Calculated properties

LAK on r2SCAN geometries run on In-Ga-Zn oxide (amorphous, 1:3:6 metal atomic ratio), O atom (bonded to 1 Ga and 2 Zn; 2.90 Å from the defect) at interstitial H (charge +1; as a hydroxyl; nearest metals Zn at 2.3 Å, Ga at 2.5 Å, Ga at 2.6 Å, Zn at 2.7 Å and Ga at 3.1 Å) (remark: such values missed their lab check; a learned potential made the glass) finished: quadrupole coupling C_Q of ¹⁷O = 4.24 MHz
LAK on r2SCAN geometries run on amorphous In-Ga-Zn oxide (In:Ga:Zn = 1:4:1), O atom (bonded to 3 Ga at 1.86 to 1.87 Å), defect-free, quenched sample 5 (remark: such values missed their lab check; a learned potential made the glass) finished: quadrupole coupling C_Q of ¹⁷O = 5.57 MHz
r2SCAN with semicore states run on amorphous In-Ga-Zn oxide (In:Ga:Zn = 1:1:4), O atom (bonded to 1 In, 1 Ga and 1 Zn at 1.85 to 2.11 Å), defect-free, quenched sample 5 (remark: such values missed their lab check; a learned potential made the glass) finished: quadrupole coupling C_Q of ¹⁷O = 4.81 MHz
LAK on r2SCAN geometries run on In-Ga-Zn oxide (amorphous, 3:2:1 metal atomic ratio), O atom (bonded to 3 In and 1 Zn; 3.99 Å from the defect) at an O vacancy (charge 0; the missing O was bonded to 4 In; nearest metals In at 1.7 Å, In at 2.1 Å, In at 2.1 Å, In at 2.3 Å and Ga at 3.3 Å) (remark: such values missed their lab check; a learned potential made the glass) finished: quadrupole coupling C_Q of ¹⁷O = 2.50 MHz
HSE06 on r2SCAN geometries run on gallium zinc oxide (amorphous, 2 Ga per 1 Zn), O atom (bonded to 2 Ga and 1 Zn; 3.93 Å from the defect) at interstitial H (charge -1; as a hydroxyl; nearest metals Ga at 2.3 Å, Zn at 2.4 Å, Ga at 2.5 Å, Ga at 2.5 Å and Zn at 2.7 Å) (remark: such values missed their lab check; a learned potential made the glass; metals trap two of the electrons; includes a lasting rearrangement of the glass) finished: quadrupole coupling C_Q of ¹⁷O = 5.95 MHz
LAK on r2SCAN geometries run on amorphous In-Ga-Zn oxide (In:Ga:Zn = 3:1:1), O atom (bonded to 3 In; 3.91 Å from the defect) at an O vacancy holding one H (charge -1; as H on metal; the missing O was bonded to 2 In and 2 Zn; nearest metals Zn at 1.7 Å, In at 2.2 Å, Zn at 2.3 Å, In at 2.6 Å and Zn at 3.7 Å) (remark: such values missed their lab check; a learned potential made the glass; it may ionize in a larger cell; metals trap two of the electrons, and in HSE06 such forms are almost never as stable as charge +1) finished: quadrupole coupling C_Q of ¹⁷O = 4.09 MHz
HSE06 on r2SCAN geometries run on indium gallium oxide (amorphous, 1 In per 1 Ga), O atom (bonded to 2 In and 1 Ga; 2.84 Å from the defect) at an O vacancy (charge +2; the missing O was bonded to 2 In and 1 Ga; nearest metals In at 1.9 Å, In at 2.3 Å, Ga at 2.6 Å, Ga at 3.1 Å and In at 3.2 Å) (remark: such values missed their lab check; a learned potential made the glass) finished: quadrupole coupling C_Q of ¹⁷O = 4.45 MHz
HSE06 on r2SCAN geometries run on gallium zinc oxide (amorphous, 5 Ga per 1 Zn), O atom (bonded to 2 Ga and 1 Zn; 2.39 Å from the defect) at an O vacancy (charge +2; the missing O was bonded to 2 Ga and 1 Zn; nearest metals Zn at 2.1 Å, Ga at 2.4 Å, Ga at 2.6 Å, Ga at 2.9 Å and Ga at 3.2 Å) (remark: such values missed their lab check; a learned potential made the glass) finished: quadrupole coupling C_Q of ¹⁷O = 6.89 MHz
HSE06 on r2SCAN geometries run on indium zinc oxide (amorphous, 1 In per 5 Zn), O atom (bonded to 2 In and 2 Zn; 3.00 Å from the defect) at an O vacancy holding one H (charge -1; as H on metal; the missing O was bonded to 2 In and 1 Zn; nearest metals In at 1.7 Å, Zn at 1.8 Å, In at 2.6 Å, Zn at 2.8 Å and In at 3.0 Å) (remark: such values missed their lab check; a learned potential made the glass; it may ionize in a larger cell; metals trap two of the electrons, and in HSE06 such forms are almost never as stable as charge +1) finished: quadrupole coupling C_Q of ¹⁷O = 2.28 MHz
HSE06 on r2SCAN geometries run on In-Ga-Zn oxide (amorphous, 4:1:1 metal atomic ratio), O atom (bonded to 4 In; 3.93 Å from the defect) at an O vacancy holding two H (charge 0; as two H on metals; the missing O was bonded to 3 In and 1 Zn; nearest metals In at 2.2 Å, Zn at 2.2 Å, In at 2.3 Å, In at 2.5 Å and Ga at 3.2 Å) (remark: such values missed their lab check; a learned potential made the glass) finished: quadrupole coupling C_Q of ¹⁷O = 2.34 MHz
LAK on r2SCAN geometries run on gallium zinc oxide (amorphous, 1 Ga per 2 Zn), O atom (bonded to 2 Ga and 1 Zn at 1.83 to 1.96 Å), pristine, quenched model 4 (remark: such values missed their lab check; a learned potential made the glass) finished: quadrupole coupling C_Q of ¹⁷O = 5.26 MHz
HSE06 on r2SCAN geometries run on indium zinc oxide (amorphous, 5 In per 1 Zn), O atom (bonded to 4 In; 2.75 Å from the defect) at an O vacancy (charge +2; the missing O was bonded to 2 In and 1 Zn; nearest metals Zn at 2.3 Å, In at 2.5 Å, In at 2.9 Å, Zn at 3.2 Å and In at 3.2 Å) (remark: such values missed their lab check; a learned potential made the glass) finished: quadrupole coupling C_Q of ¹⁷O = 3.78 MHz
HSE06 on r2SCAN geometries run on indium zinc oxide (amorphous, 1 In per 2 Zn), O atom (bonded to 1 In and 3 Zn; 2.79 Å from the defect) at an O vacancy with one H 2.9 Å away (charge -1; as H on metal; the missing O was bonded to 4 Zn; the metals nearest to the vacant site are Zn at 1.5 Å, Zn at 1.6 Å, Zn at 1.8 Å, Zn at 2.3 Å and Zn at 3.2 Å) (remark: such values missed their lab check; a learned potential made the glass; it may ionize in a larger cell; metals trap two of the electrons, and in HSE06 such forms are almost never as stable as charge +1) finished: quadrupole coupling C_Q of ¹⁷O = 1.66 MHz
r²SCAN run on indium zinc oxide (amorphous, 1 In per 3 Zn), O atom (bonded to 1 In and 3 Zn; 3.53 Å from the defect) at interstitial H (charge -1; as a hydroxyl; nearest metals In at 2.4 Å, In at 2.5 Å, Zn at 2.6 Å, Zn at 2.8 Å and In at 3.0 Å) (remark: such values missed their lab check; a learned potential made the glass; it may ionize in a larger cell; metals trap two of the electrons, and in HSE06 such forms are almost never as stable as charge +1) finished: quadrupole coupling C_Q of ¹⁷O = -2.01 MHz, field-gradient asymmetry η = 0.42
LAK on r2SCAN geometries run on In-Ga-Zn oxide (amorphous, 2:3:1 metal atomic ratio), O atom (bonded to 2 In, 1 Ga and 1 Zn; 2.60 Å from the defect) at an O vacancy with one H 5.5 Å away (charge +1; as H on metal; the missing O was bonded to 1 In and 2 Ga; the metals nearest to the vacant site are Ga at 1.8 Å, Ga at 2.1 Å, In at 2.3 Å, Ga at 2.8 Å and Ga at 3.3 Å) (remark: such values missed their lab check; a learned potential made the glass) finished: quadrupole coupling C_Q of ¹⁷O = 2.57 MHz
LAK on r2SCAN geometries run on In-Ga-Zn oxide (amorphous, 3:1:2 metal atomic ratio), O atom (bonded to 4 In; 3.52 Å from the defect) at interstitial H (charge +1; as a hydroxyl; nearest metals Zn at 2.4 Å, In at 2.5 Å, Zn at 2.7 Å, In at 2.8 Å and Ga at 2.8 Å) (remark: such values missed their lab check; a learned potential made the glass) finished: quadrupole coupling C_Q of ¹⁷O = 2.78 MHz
HSE06 on r2SCAN geometries run on amorphous In-Ga-Zn oxide (In:Ga:Zn = 2:1:2), O atom (bonded to 1 Ga and 2 Zn; 2.73 Å from the defect) at an O vacancy with one H 2.2 Å away (charge -1; as H on metal; the missing O was bonded to 2 In and 1 Zn; the metals nearest to the vacant site are Zn at 1.7 Å, In at 2.0 Å, In at 2.4 Å, Zn at 2.9 Å and Ga at 3.5 Å) (remark: such values missed their lab check; a learned potential made the glass; metals trap two of the electrons, and in HSE06 such forms are almost never as stable as charge +1) finished: quadrupole coupling C_Q of ¹⁷O = 4.04 MHz
r²SCAN run on indium gallium oxide (amorphous, 1 In per 5 Ga), O atom (bonded to 3 Ga; 2.65 Å from the defect) at interstitial H (charge -1; as H on metal; nearest metals Ga at 1.6 Å, Ga at 2.1 Å, In at 2.9 Å, Ga at 3.0 Å and Ga at 3.0 Å) (remark: such values missed their lab check; a learned potential made the glass; usually not the lowest form at this charge) finished: quadrupole coupling C_Q of ¹⁷O = 5.08 MHz, field-gradient asymmetry η = 0.78
LAK on r2SCAN geometries run on indium zinc oxide (amorphous, 1 In per 1 Zn), O atom (bonded to 2 In and 2 Zn at 2.00 to 2.45 Å), pristine, quenched model 7 (remark: such values missed their lab check; a learned potential made the glass) finished: quadrupole coupling C_Q of ¹⁷O = 5.00 MHz
r²SCAN run on In-Ga-Zn oxide (amorphous, 1:3:2 metal atomic ratio), O atom (bonded to 2 Ga and 1 Zn; 3.84 Å from the defect) at an O vacancy (charge +2; the missing O was bonded to 2 Ga and 1 Zn; nearest metals Ga at 1.9 Å, Zn at 2.6 Å, Ga at 2.6 Å, Ga at 3.3 Å and Zn at 3.4 Å) (remark: such values missed their lab check; a learned potential made the glass; the sign means little, as η is near 1) finished: quadrupole coupling C_Q of ¹⁷O = -3.95 MHz, field-gradient asymmetry η = 0.91
r²SCAN run on amorphous Ga2O3, O atom (bonded to 3 Ga; 3.83 Å from the defect) at an O vacancy holding two H (charge +2; as one H on metal and a hydroxyl; the missing O was bonded to 3 Ga; nearest metals Ga at 1.8 Å, Ga at 1.9 Å, Ga at 2.3 Å, Ga at 3.0 Å and Ga at 3.7 Å) (remark: such values missed their lab check; a learned potential made the glass) finished: quadrupole coupling C_Q of ¹⁷O = 5.65 MHz, field-gradient asymmetry η = 0.46
LAK on r2SCAN geometries run on gallium zinc oxide (amorphous, 1 Ga per 1 Zn), O atom (bonded to 2 Ga and 1 Zn at 1.82 to 1.95 Å) (the higher in coupling of 2 such), pristine, quenched model 6 (remark: such values missed their lab check; a learned potential made the glass) finished: quadrupole coupling C_Q of ¹⁷O = 5.93 MHz
LAK on r2SCAN geometries run on indium gallium oxide (amorphous, 1 In per 2 Ga), O atom (bonded to 2 In and 1 Ga; 3.51 Å from the defect) at an O vacancy (charge 0; the missing O was bonded to 2 In and 2 Ga; nearest metals In at 1.8 Å, Ga at 2.1 Å, Ga at 2.1 Å, In at 2.6 Å and Ga at 3.3 Å) (remark: such values missed their lab check; a learned potential made the glass) finished: quadrupole coupling C_Q of ¹⁷O = 4.99 MHz
r²SCAN run on indium zinc oxide (amorphous, 2 In per 1 Zn), O atom (bonded to 4 In; 3.63 Å from the defect) at an O vacancy with one H 3.8 Å away (charge -1; as H on metal; the missing O was bonded to 3 In and 1 Zn; the metals nearest to the vacant site are Zn at 1.8 Å, In at 1.8 Å, In at 2.2 Å, Zn at 2.9 Å and In at 3.2 Å) (remark: such values missed their lab check; a learned potential made the glass; it may ionize in a larger cell; metals trap two of the electrons, and in HSE06 such forms are almost never as stable as charge +1) finished: quadrupole coupling C_Q of ¹⁷O = -1.35 MHz, field-gradient asymmetry η = 0.83
HSE06 on r2SCAN geometries run on In-Ga-Zn oxide (amorphous, 2:1:3 metal atomic ratio), O atom (bonded to 1 In, 1 Ga and 2 Zn; to 1 Ga and 2 Zn without the defect; 2.64 Å from the defect) at two interstitial H from a split H2 (charge 0; as one H on metal and a hydroxyl; the metals nearest to either H are Zn at 1.7 Å, Zn at 1.8 Å, Zn at 2.2 Å, In at 2.6 Å and In at 2.8 Å) (remark: such values missed their lab check; a learned potential made the glass) finished: quadrupole coupling C_Q of ¹⁷O = -2.00 MHz
r2SCAN with semicore states run on In-Ga-Zn oxide (amorphous, 10:1:1 metal atomic ratio), O atom (bonded to 2 In and 1 Ga at 1.84 to 2.12 Å), pristine, quenched model 5 (remark: such values missed their lab check; a learned potential made the glass) finished: quadrupole coupling C_Q of ¹⁷O = 5.33 MHz
r²SCAN run on indium gallium oxide (amorphous, 2 In per 1 Ga), O atom (bonded to 2 In and 1 Ga; 3.97 Å from the defect) at an O vacancy (charge 0; the missing O was bonded to 4 In; nearest metals In at 1.8 Å, In at 2.1 Å, In at 2.3 Å, In at 2.7 Å and Ga at 3.7 Å) (remark: such values missed their lab check; a learned potential made the glass) finished: quadrupole coupling C_Q of ¹⁷O = 5.17 MHz, field-gradient asymmetry η = 0.31
r²SCAN run on amorphous InGaZnO4, O atom (bonded to 3 In and 1 Zn; 3.49 Å from the defect) at an O vacancy holding one H (charge -1; as H on metal; the missing O was bonded to 1 In and 2 Ga; nearest metals Ga at 1.7 Å, Ga at 1.8 Å, In at 2.4 Å, Zn at 2.8 Å and Zn at 3.2 Å) (remark: such values missed their lab check; a learned potential made the glass; metals trap two of the electrons, and in HSE06 such forms are almost never as stable as charge +1) finished: quadrupole coupling C_Q of ¹⁷O = -2.24 MHz, field-gradient asymmetry η = 0.48
r²SCAN run on amorphous In2O3 (a-In2O3), O atom (bonded to 3 In; 3.56 Å from the defect) at interstitial H (charge -1; as a hydroxyl; nearest metals In at 2.5 Å, In at 2.7 Å, In at 2.9 Å, In at 2.9 Å and In at 3.1 Å) (remark: such values missed their lab check; a learned potential made the glass; the structure isn't a minimum in HSE06; it may ionize in a larger cell; metals trap two of the electrons, and in HSE06 such forms are almost never as stable as charge +1) finished: quadrupole coupling C_Q of ¹⁷O = 5.62 MHz, field-gradient asymmetry η = 0.14
r²SCAN run on In-Ga-Zn oxide (amorphous, 4:2:3 metal atomic ratio), O atom (bonded to 1 In, 1 Ga and 1 Zn; 3.11 Å from the defect) at an O vacancy holding one H (charge -1; as H on metal; the missing O was bonded to 1 In, 1 Ga and 1 Zn; nearest metals Ga at 1.8 Å, Zn at 2.5 Å, In at 2.6 Å, Zn at 3.0 Å and In at 3.5 Å) (remark: such values missed their lab check; a learned potential made the glass; it may ionize in a larger cell; metals trap two of the electrons, and in HSE06 such forms are almost never as stable as charge +1) finished: quadrupole coupling C_Q of ¹⁷O = 4.34 MHz, field-gradient asymmetry η = 0.53